Computed values

Crystal	Symmetry	System	Method	Remark	Result
Cu	#225	Si diffusion by exchange with a vacancy, on the Cu sublattice, in a pair with one Cu vacancy	DFT-r2SCAN	-	Q_Bader(Si), lowest-energy state 0.12 e; magnetic moment of Si in the lowest-energy state 0.0 μB; ΔV_rel (ground state) -3.2 Å³; minimum Si-Cu distance in the ground state 2.48 Å
alpha-quartz O2Si	-	F_O-Vac_O pair, charge state -1	DFT-r2SCAN	-	Bader effective charge of an individual Si atom at a distance of 2.9 Å from the defect center 2.47 e; Bader effective charge of an individual O atom at a distance of 3.0 Å from the defect center -1.61 e; Bader effective charge of an individual O atom at a distance of 3.1 Å from the defect center -1.62 e; Bader effective charge of an individual O atom at a distance of 3.3 Å from the defect center -1.62 e; net Bader charge of one silicon atom located 3.8 Å from the center of the defect, for the lower-valued of 2 kinds of site there 2.40 e; q_Bader(Si) for one atom 3.8 Å from the defect center (higher of 2 distinct values at this distance) 3.22 e
bare NiSi(010), in the setting Pnma, whose b is the shortest axis	-	surface Si atom (bonded to 4 Ni and Si, and to Ti of the adsorbate; 0.2 Å above the adsorbate-free surface's top heavy atom) beside intact adsorbed TiCl4, coverage 0.89 per nm²	r2SCAN on r2SCAN+rVV10 geometries	the thin slab distorts; the surface is metastable, as it has a lower form; may be in another magnetic state; at best metastable, as a reacted form is lower	Bader atomic charge q(Si) in the electronic ground state 0.01 e; atoms-in-molecules (AIM) charge on Si with the core vacancy present and its charge counted -0.68 e
Ta	#229	Si replacing Ta at the peak of the γ-surface path for a 1/2[1-11] displacement on (110)	DFT-r2SCAN	-	Bader charge of Si at the site nearest the fault plane -1.17 e; d_min(Si–X) at the site nearest the fault plane, X = any neighboring atom 2.725 Å; Bader charge on Si in the bulk-like region far from the fault -1.13 e; distance between Si and its closest neighboring atom, far from the fault 2.844 Å; defect relaxation volume away from the fault, in the bulk-like region -4.8 Å³
clean (100) surface of silicon with p(2×2) ordering of buckled dimers	-	surface Si atom (bonded to 3 Si, and to O of the adsorbate; 0.4 Å below the adsorbate-free surface's top heavy atom) beside intact adsorbed Cr(CO)6, adsorbed at an areal density of 0.85/nm²	r2SCAN on r2SCAN+rVV10 geometries	less sure, as electrons probably drifted into a level that the hole pulls down	atoms-in-molecules (AIM) charge on Si with the core vacancy present and its charge counted -0.60 e
4H-CSi	#186	B_Si-N_C pair, 4H polytype, charge 0, on the Si site with 4 C at 1.89 to 1.90 Å and the C site with 4 Si at 1.88 to 1.90 Å, atom: Si with 1 N at 1.80 Å and 3 C at 1.88 Å, 1.8 Å from the defect	DFT-r2SCAN	-	ground-state q_Bader(Si) 2.81 e; shift in the QTAIM atomic charge of Si from its value in the defect-free crystal 0.07 e
H-terminated Si0.5Ge0.5(100)-(2×1) (one H per dimer atom)	-	surface Si atom (bonded to Si and 2 Ge, and to C of the adsorbate; level with the adsorbate-free surface's top heavy atom) beside reacted C2H4 (turned into C2H5 (with H from the slab, on Si)), adsorbed at an areal density of 0.82/nm²	r2SCAN on r2SCAN+rVV10 geometries	one random arrangement of the alloy; other products may be lower	Bader atomic charge q(Si) in the electronic ground state 0.95 e; atoms-in-molecules (AIM) charge on Si with the core vacancy present and its charge counted -0.27 e
clean NiAl(110) surface	-	Si atom (bonded to 4 I) of intact adsorbed SiI4, adsorbed at an areal density of 1.08/nm²	r2SCAN on r2SCAN+rVV10 geometries	at best metastable, as a reacted form is lower	Bader atomic charge q(Si) in the electronic ground state 1.58 e
AlCTi2	#194	point defect Si_Al	DFT-r2SCAN	-	q_Bader(Si) -1.48 e; Si magnetic moment 0.0 μB; trace of the relaxation volume tensor -4.1 Å³; nearest Si–Ti separation 2.85 Å; nearest Si–Al separation 3.09 Å
bare (0001) β-Si3N4	-	Si atom (bonded to 3 C and N) of intact adsorbed SiMe3(NMe2), adsorbed at an areal density of 0.67/nm²	r2SCAN on r2SCAN+rVV10 geometries	the surface is metastable, as it has a lower form; at best metastable, as a reacted form is lower	Bader atomic charge q(Si) in the electronic ground state 2.80 e; atoms-in-molecules (AIM) charge on Si with the core vacancy present and its charge counted 1.89 e; Bader electron gain ΔN of the adsorbate in response to core ionization (overestimates the transferred charge) 0.13
bare Co(0001)	-	Si atom (in SiH; bonded to H, and to 3 Co of the surface) of reacted SiH2I2 (split into SiH (on Co), H (on Co) and 2 × I (on Co)), coverage 1.19 per nm²	r2SCAN on r2SCAN+rVV10 geometries	other products may be lower	Bader atomic charge q(Si) in the electronic ground state 0.94 e; atoms-in-molecules (AIM) charge on Si with the core vacancy present and its charge counted -0.06 e; Bader electron gain ΔN of the adsorbate in response to core ionization (overestimates the transferred charge) 1.65
pristine CoSi2(111) terminated by a complete Si–Co–Si triple layer	-	surface Si atom (bonded to 3 Co and 3 Si, and to Cl of the adsorbate; level with the adsorbate-free surface's top heavy atom) beside reacted SiH2Cl2 (split into ClH2Si (on Co and Si) and Cl (on Co and Si)), adsorbed at an areal density of 0.91/nm²	r2SCAN on r2SCAN+rVV10 geometries	other products may be lower	Bader atomic charge q(Si) in the electronic ground state 0.98 e; atoms-in-molecules (AIM) charge on Si with the core vacancy present and its charge counted 0.01 e
uncovered (0001) face of ruthenium	-	Si atom (bonded to N and 3 C; one of 2 alike) of intact adsorbed SiMe3(NHSiMe3), adsorbed at an areal density of 0.99/nm²	r2SCAN on r2SCAN+rVV10 geometries	at best metastable, as a reacted form is lower	Bader atomic charge q(Si) in the electronic ground state 2.87 e; atoms-in-molecules (AIM) charge on Si with the core vacancy present and its charge counted 2.17 e; Bader electron gain ΔN of the adsorbate in response to core ionization (overestimates the transferred charge) 0.38
bare C54-TiSi2(001)	-	surface Si atom (bonded to 4 Ti, and to Si of the adsorbate; 0.1 Å above the adsorbate-free surface's top heavy atom) beside reacted SiHMe3 (split into C3H9Si (on Si and Ti) and H (on Si and Ti)), coverage 0.64 per nm²	r2SCAN on r2SCAN+rVV10 geometries	the thin slab distorts; the surface is metastable, as it has a lower form; other products may be lower	Bader atomic charge q(Si) in the electronic ground state -0.49 e; atoms-in-molecules (AIM) charge on Si with the core vacancy present and its charge counted -1.23 e
Al	Fm-3m	cleavage through a sheet of Si on Al sites in the (111) plane, 3.63 Si per nm² or 1 per 4 primitive cells of the plane, neutral cell, cut between atomic planes 2.30 Å apart, with Si in the crystal before cleaving	DFT-r2SCAN	-	q_Bader(Si) -1.67 e; nearest Si–Al separation 2.789 Å; elongation along the sheet normal -0.08 Å
gaseous tris(tert-butoxy)(hydroxy)silane (Si(OH)(OtBu)3)	-	Si atom (bonded to 4 O), isolated molecule	r2SCAN on r2SCAN+rVV10 geometries	-	Bader atomic charge q(Si) in the electronic ground state 3.20 e; atoms-in-molecules (AIM) charge on Si with the core vacancy present and its charge counted 3.42 e
amorphous SiO2 capacitor with TiN(001) electrodes and 1.7 excess O atoms per nm²	-	Si atom (bonded to 3 O at 1.59 to 1.74 Å and 1 Si at 2.36 Å; 1.4 Å from the defect's centre; 2.9 Å into the amorphous SiO2 from the electrode's outer plane) at an O vacancy (3.8 Å into the amorphous SiO2 from the electrode's outer plane) in a stack	DFT-r2SCAN	one small model of the interface	net atomic charge of Si from Bader analysis of the ground state 2.54 e; number of electrons gained by the core-ionized atom in bands within ~1 eV of E_F 0.07